Q: What does ωB97X-D3(BJ) give for gaseous Mo(NtBu)Cl⁻ (triplet, anion of: (tert-butylimido)chloromolybdenum)?
A: The zero-point vibrational energy is 3.464 eV.

Task: estimate the ωB97X-D3(BJ) result for gaseous MoCp2(NH2)⁻ (singlet, anion of: amidobis(cyclopentadienyl)molybdenum).
Answer: zero-point vibrational energy 5.254 eV

Task: estimate the ωB97X-D3(BJ) result for gaseous C7F8⁻ (doublet, anion of: octafluorotoluene).
Answer: zero-point vibrational energy 1.676 eV

Task: estimate the ωB97X-D3(BJ) result for gaseous Ni(PF3)⁺ (doublet, cation of: (trifluorophosphine)nickel).
Answer: zero-point vibrational energy 0.294 eV, minimum harmonic frequency ω_min 146 cm-1 and highest harmonic frequency 1011 cm-1

Q: What does ωB97X-D3(BJ) give for gaseous ClO2F⁻ (doublet, much stretched, anion of: fluorodioxochlorine)?
A: The zero-point vibrational energy is 0.186 eV.

Task: estimate the ωB97X-D3(BJ) result for gaseous 4-ClC6H4NH2 (name: 4-chloroaniline).
Answer: zero-point vibrational energy 2.962 eV

Q: What does ωB97X-D3(BJ) give for gaseous AlF⁺ (doublet, cation of: aluminium monofluoride)?
A: The zero-point vibrational energy is 0.058 eV and the harmonic vibrational wavenumber is 940 cm-1.

Q: What does ωB97X-D3(BJ) give for gaseous SiOF2⁻ (doublet, anion of: difluorooxosilicon)?
A: The zero-point vibrational energy is 0.225 eV.

Task: estimate the ωB97X-D3(BJ) result for gaseous SbMe2(NCO) (name: (isocyanato)dimethylantimony).
Answer: zero-point vibrational energy 2.352 eV

Task: estimate the ωB97X-D3(BJ) result for gaseous Ti(iPr)(OMe)3 (name: isopropyltrimethoxotitanium).
Answer: zero-point vibrational energy 5.947 eV

Q: What does ωB97X-D3(BJ) give for gaseous NMe2Pr (name: N,N-dimethylpropylamine)?
A: The zero-point vibrational energy is 4.863 eV.

Task: estimate the ωB97X-D3(BJ) result for gaseous B(OH2)⁺ (singlet, cation of: aquaboron).
Answer: zero-point vibrational energy 0.650 eV

Q: What does ωB97X-D3(BJ) give for gaseous C6H5Cl (name: chlorobenzene)?
A: The zero-point vibrational energy is 2.502 eV.

Task: estimate the ωB97X-D3(BJ) result for gaseous CHI2⁺ (singlet, cation of: diiodomethyl radical).
Answer: zero-point vibrational energy 0.419 eV

Task: estimate the ωB97X-D3(BJ) result for gaseous SiH(OH)2⁻ (singlet, anion of: hydridodihydroxosilicon).
Answer: zero-point vibrational energy 0.948 eV, minimum harmonic frequency ω_min 212 cm-1 and highest harmonic frequency 3922 cm-1

Task: estimate the ωB97X-D3(BJ) result for gaseous YCl2I (name: dichloroiodoyttrium).
Answer: zero-point vibrational energy 0.072 eV

Task: estimate the ωB97X-D3(BJ) result for gaseous GeCl⁻ (triplet, anion of: chlorogermylidyne radical).
Answer: zero-point vibrational energy 0.018 eV and harmonic vibrational wavenumber 289 cm-1

Task: estimate the ωB97X-D3(BJ) result for gaseous WCl5(C2H4) (name: pentachloro(ethylene)tungsten).
Answer: zero-point vibrational energy 1.687 eV

Task: estimate the ωB97X-D3(BJ) result for gaseous CuCl⁺ (doublet, cation of: copper monochloride).
Answer: zero-point vibrational energy 0.020 eV and harmonic vibrational wavenumber 329 cm-1

Task: estimate the ωB97X-D3(BJ) result for gaseous Pd(acac)2 (name: bis(acetylacetonato)palladium).
Answer: zero-point vibrational energy 6.225 eV

Q: What does ωB97X-D3(BJ) give for gaseous SiFBr2I (name: dibromofluoroiodosilane)?
A: The zero-point vibrational energy is 0.188 eV, the minimum harmonic frequency ω_min is 89 cm-1 and the highest harmonic frequency is 923 cm-1.

Task: estimate the ωB97X-D3(BJ) result for gaseous MoHF⁺ (quartet, cation of: fluorohydridomolybdenum).
Answer: zero-point vibrational energy 0.210 eV

Task: estimate the ωB97X-D3(BJ) result for gaseous RhCp(C2H4)2⁺ (doublet, cation of: (cyclopentadienyl)bis(ethylene)rhodium).
Answer: zero-point vibrational energy 5.304 eV

Task: estimate the ωB97X-D3(BJ) result for gaseous TaF4(OH)⁺ (doublet, cation of: tetrafluoro(hydroxo)tantalum).
Answer: zero-point vibrational energy 0.562 eV, minimum harmonic frequency ω_min 88 cm-1 and highest harmonic frequency 3640 cm-1

Task: estimate the ωB97X-D3(BJ) result for gaseous PO2Br⁻ (doublet, anion of: bromodioxophosphorus).
Answer: zero-point vibrational energy 0.224 eV

Task: estimate the ωB97X-D3(BJ) result for gaseous OsO3F2 (name: difluorotrioxoosmium).
Answer: zero-point vibrational energy 0.412 eV, minimum harmonic frequency ω_min 212 cm-1 and highest harmonic frequency 1080 cm-1

Q: What does ωB97X-D3(BJ) give for gaseous OsO3⁺ (doublet, cation of: osmium trioxide)?
A: The zero-point vibrational energy is 0.259 eV.

Q: What does ωB97X-D3(BJ) give for gaseous Nb(OEt)2⁻ (triplet, anion of: diethoxoniobium)?
A: The zero-point vibrational energy is 3.797 eV.

Task: estimate the ωB97X-D3(BJ) result for gaseous BBr3(CO)⁺ (doublet, cation of: tribromo(carbonyl)boron).
Answer: zero-point vibrational energy 0.398 eV, minimum harmonic frequency ω_min 84 cm-1 and highest harmonic frequency 2374 cm-1

Q: What does ωB97X-D3(BJ) give for gaseous i-C4H10⁺ (doublet, cation of: isobutane)?
A: The zero-point vibrational energy is 3.440 eV.

Q: What does ωB97X-D3(BJ) give for gaseous HfI(NMe2)2⁺ (singlet, cation of: bis(dimethylamido)iodohafnium)?
A: The zero-point vibrational energy is 4.514 eV.

Q: What does ωB97X-D3(BJ) give for gaseous GeEtCl (name: chloro(ethyl)germanium)?
A: The zero-point vibrational energy is 1.791 eV.